Simulation summary

xifengite (Fe5Si3), Mo(Fe) (15-fold site), on 1 of 20 sublattice sites by HSE06 (remark: doubtful: the cell isn't fully relaxed) => substitution energy -0.6 eV
tetragonal CaLaBi6 (space group P4/mmm, No. 123), Si(Bi) (next to 8 Bi and 4 Ca), on 1 of 24 sublattice sites by LDA (remark: doubtful: it includes the strain energy of another functional's geometry) => substitution energy 1.0 eV
monoclinic hafnium trisulphide (space group P21/m, No. 11), Nb(Hf), on 1 of 12 sublattice sites by optB88-vdW (remark: doubtful: it includes the strain energy of another functional's geometry) => substitution energy 1.9 eV
hexagonal Sc7P3 (space group P63mc, No. 186), W(Sc) (site 1 of 3), on 1 of 28 sublattice sites by HSE06 => substitution energy 0.8 eV